## Y2ZnSi (P21/m, no. 11)
r²SCAN results
d ln μ/d ln V of the magnetic moment μ: -0.80
bulk modulus (K): 75.9 GPa

## Ti6Mn5Co (Immm, no. 71)
r²SCAN results
d ln μ/d ln V of the magnetic moment μ: 5.89
bulk modulus (K): 95.8 GPa

## Y3Ti2Al9 (Immm, no. 71)
r²SCAN results
d ln μ/d ln V of the magnetic moment μ: 1.80
bulk modulus (K): 86.5 GPa

## Ag6NiBr12 (R-3, no. 148)
r2SCAN+U+rVV10 results
d ln μ/d ln V of the magnetic moment μ: 0.08
bulk modulus (K): 36.0 GPa

## Sr2YAgCu2O7 (Ima2, no. 46)
r²SCAN results
d ln μ/d ln V of the magnetic moment μ: 1.51
bulk modulus (K): 127 GPa

## Ti6Co7Ga16 (I4/mmm, no. 139)
r²SCAN results
d ln μ/d ln V of the magnetic moment μ: 11.0

## YCo3B2 (P6/mmm, no. 191)
r²SCAN results
d ln μ/d ln V of the magnetic moment μ: 3.08
bulk modulus (K): 206 GPa

## TiTe (P63/mmc)
r²SCAN results
d ln μ/d ln V of the magnetic moment μ: 1.58
bulk modulus (K): 52.6 GPa

## YMnFeSi2 (I-4m2, no. 119)
r²SCAN results
d ln μ/d ln V of the magnetic moment μ: 1.32
bulk modulus (K): 107 GPa

## TiMnB4 (P6/mmm, no. 191)
r²SCAN results
d ln μ/d ln V of the magnetic moment μ: 1.19
bulk modulus (K): 227 GPa

## Ti9NbAl2 (P4/mmm, no. 123)
r²SCAN results
d ln μ/d ln V of the magnetic moment μ: 14.9
bulk modulus (K): 112 GPa

## La2CoRu3 (R-3m, no. 166)
r²SCAN results
d ln μ/d ln V of the magnetic moment μ: 2.24
bulk modulus (K): 127 GPa